r²SCAN+rVV10 predicts that C18H12Br2MnN6 (P-1, No. 2) has a mean field temperature of 6.2 K, a Curie Weiss temperature of -6.4 K, a magnon bandwidth of 0.24 meV and a fastest magnon speed of 0.18 km/s.